With vdW-DF2, we obtain for a neutral missing Pd atom (next to 1 Ge and 11 Pd) in Pd8Ge (space group I4/mmm) (27-atom supercell, Pd-rich conditions) (remark: doubtful: it includes the strain energy of another functional's geometry) a defect formation energy of -0.08 eV.
With r²SCAN, we obtain for Cu-site Sn in Pt7Cu (space group Fm-3m) (dopant: Sn, 25%) a lattice constant a of 7.843 Å, a mean distance from the doped site to its 12 nearest neighbours of 2.814 Å and a change in volume per atom of 1.437 %.
Calculations on Ti3CN2 (space group P4/nmm) with GGA-PBEsol yield a density of states within about 0.4 eV of the Fermi level of 0.331 states/eV per atom.
Calculations on Nb-site vanadium (site 2 of 2) in Ta2Nb2TiC5 (space group R3m) (on 1 of 8 sublattice sites) with SG4 yield a density of states within about 0.4 eV of the Fermi level of 0.344 states/eV per atom.